Calculated properties

formula & space group & system & theory & remark & result \\
\hline
interstitial O near the a-Al2O3/a-InGa3Zn2O8 interface & - & 2.9 Å from interface 2 in a-Al2O3, bonded to 4 Al for q = +2 and to 3 Al for q = -2 & HSE06 & one site in one model; shallow levels aren't counted; the defect moves or rebonds away from this site & stable charge state q at EF = EV (amorphous InGa3Zn2O8) 2 e; most stable charge state when EF lies at the CBM of a-InGa3Zn2O8 -2 e \\
a-InZnO (In:Zn = 1:1) & - & O atom (bonded to 3 In and 1 Zn at 1.98 to 2.33 Å), no defects, quench #3 & HSE06 on r2SCAN geometries & such values missed their lab check; a learned potential made the glass & ¹⁷O quadrupole coupling constant (C_Q) 3.22 MHz \\
H⁺ release from [Cr(NH3)3(H2O)3]³⁺ to form [Cr(NH3)3(OH)(H2O)2]²⁺ in aqueous solution & - & - & PBE0-D3(BJ)/SMD//B3LYP-D4 with 12 explicit outer waters & the same calculation in ωB97M-V/SMD missed its lab check; the method's mean absolute error on like measurements is 2.2 log units & pKa (25 °C) 1.1 \\
a-InZnO (In:Zn = 5:1) & - & In atom (bonded to 5 O; 2.66 Å from the defect) at interstitial H (charge -1; as a hydroxyl; nearest metals In at 2.4 Å, In at 2.7 Å, In at 2.7 Å, In at 2.7 Å and In at 2.8 Å) & r2SCAN & such values missed their lab check, which had only other elements; a learned potential made the glass; it may ionize in a larger cell; metals trap two of the electrons, and in HSE06 such forms are almost never as stable as charge +1; the sign means little, as η is near 1 & ¹¹⁵In C_Q -79 MHz; EFG asymmetry parameter η 0.90 \\
AlNi & Pm-3m, no. 221 & Zr substituting for Ni at the (112) antiphase boundary, rigid-body shift (1/2)[11-1] & RPBE on r2SCAN geometries & not checked against measurements; the reference site may not be converged; may be too low, as whole planes slid & ΔE_seg (site adjacent to the fault plane, nearest position, negative = segregation favored) -1.404 eV \\
a-InGaO (In:Ga = 1:5) & - & Ga atom (with a share of the trapped electrons; neighbours O at 1.88, 1.94, 1.95 and 1.99 Å; nearest metal Ga at 2.81 Å; 2.07 Å from the defect) at an O vacancy holding one H (charge -1; as H on metal; the missing O was bonded to 1 In and 3 Ga; nearest metals Ga at 1.5 Å, Ga at 2.1 Å, Ga at 2.1 Å, In at 2.3 Å and In at 3.5 Å) & HSE06 ΔSCF on r2SCAN geometries & not checked against measurements; a learned potential made the glass; metals trap two of the electrons, and in HSE06 such forms are almost never as stable as charge +1; without the cell's charged background, about 0.2 eV higher per unit of positive charge & Ga 2p core-level binding energy shift relative to the Ga average in the defect-free film -0.41 eV \\
3C-SiC & F-43m, no. 216 & lanthanum replacing silicon (La_Si), charge-neutral, 1 unpaired spin & HSE06 (partly with r2SCAN force constants) + T-matrix & not checked against measurements; leaves out scattering by the defect's spin or reorientation; from a small supercell, whose images affect the defect strongly & phonon-scattering resonance frequency f_res 2.4 THz \\
bond-breaking step that turns adsorbed SiCl2F2 into adsorbed SiClF2 plus chlorine adatom on Co/Si-terminated CoSi(100) & - & - & optB88-vdW//rev-vdW-DF2 & the same calculation in rev-vdW-DF2 missed its lab check; DFT didn't follow the whole path & energy of the activated complex relative to the reactant in the gas phase -0.23 eV \\
Cd-for-Al substitution at the (10-10) 180° domain wall of wurtzite-structure AlN & - & IDB* (zigzag) domain wall, total defect charge q = -1, one per 93 Å² of wall area, no bowing or kinks during wall motion & r2SCAN on r2SCAN+rVV10 geometries & not checked against measurements; uncorrected for its images' field, which can attract the wall & activation energy of the single wall step that crosses the defect, taken in the easier direction 3.306 eV; energy barrier for the domain wall to step through the defect in the harder direction 3.590 eV; Ea for domain-wall motion past the defect (overall, easy direction) 3.581 eV; Ea for domain-wall motion past the defect (overall, hard direction) 3.632 eV \\
atomic H adsorbed on bare CoSi2(111), ending in a Si-Co-Si trilayer & - & adsorbate density 0.91 nm^-2 & r2SCAN+rVV10 & - & surface deformation energy 0.06 eV; interaction energy of the deformed adsorbate and surface -3.01 eV; nonlocal dispersion contribution to the adsorption energy -0.03 eV; adsorption-induced change in zero-point energy 0.18 eV; maximum adsorbate vibrational wavenumber (harmonic approximation) 1558 cm^-1 \\
amorphous In-Ga-Zn-O (In:Ga:Zn = 2:1:1) & - & Zn atom (bonded to 4 O; 3.62 Å from the defect) at an O vacancy holding one H (charge -1; as H on metal; the missing O was bonded to 1 In, 1 Ga and 1 Zn; nearest metals Zn at 1.9 Å, In at 2.2 Å, Ga at 2.4 Å, Ga at 3.0 Å and Ga at 3.4 Å) & LAK on r2SCAN geometries & such values missed their lab check; a learned potential made the glass; metals trap two of the electrons, and in HSE06 such forms are almost never as stable as charge +1; includes a lasting rearrangement of the glass & C_Q (e²qQ/h) of ⁶⁷Zn 20.9 MHz \\
inward migration of H at the C54-TiSi2(111) surface with Si termination & - & axes a < b < c, 1.5 H atoms/nm², from its most stable site up to 2.15 Å deep to that 2.15 to 4.3 Å deep, no tunneling & RPBE + harmonic transition-state theory on rescaled rev-vdW-DF2 geometries and vibrations & not checked against measurements; the clean surface is partly reconstructed & decadic logarithm of the 200 °C rate coefficient in s⁻¹ 8.5; decadic logarithm of the 300 °C rate coefficient in s⁻¹ 9.4; decadic logarithm of the 400 °C rate coefficient in s⁻¹ 10.0 \\